Simulation summary

| compound | system | method | remark | segregation energy from a substitutional site in bulk Ru (negative if bound) [eV] |
|---|---|---|---|---|
| Ni at the (21-31) twin interface of hcp Ru | solute at the most compressed Ru site of the GB, 1 atom per 0.93 nm² | r²SCAN | this method missed its lab check | -0.34 |